DFT results

r²SCAN run on Y₂ScMg₃ [P4/mmm, tetragonal] finished: logarithmic derivative of the magnetic moment with respect to volume = 1.51, modulus of hydrostatic compression = 46.3 GPa
r²SCAN run on Ca₈In₂Al [Immm, orthorhombic] finished: logarithmic derivative of the magnetic moment with respect to volume = -1.71, modulus of hydrostatic compression = 27.5 GPa
r2SCAN+rVV10 run on Ba₆Ag₂Al [Fmmm, orthorhombic] finished: logarithmic derivative of the magnetic moment with respect to volume = 0.89, modulus of hydrostatic compression = 15.8 GPa
r²SCAN run on V₆RhAu [Pm3̄, cubic] finished: logarithmic derivative of the magnetic moment with respect to volume = 6.43, modulus of hydrostatic compression = 192 GPa
r2SCAN+rVV10 run on Ca₅Bi₃ [P6₃/mcm, hexagonal] finished: logarithmic derivative of the magnetic moment with respect to volume = -0.23, modulus of hydrostatic compression = 35.4 GPa
r²SCAN run on Co₂₅Ni₄ [I4̄3m, cubic] finished: logarithmic derivative of the magnetic moment with respect to volume = 0.59, modulus of hydrostatic compression = 209 GPa
r2SCAN+U run on AgNi(O2)2 [P-1] finished: logarithmic derivative of the magnetic moment with respect to volume = 0.22, modulus of hydrostatic compression = 126 GPa
r²SCAN run on Ca₈Y [I4/mmm, tetragonal] finished: logarithmic derivative of the magnetic moment with respect to volume = 0.06, modulus of hydrostatic compression = 19.9 GPa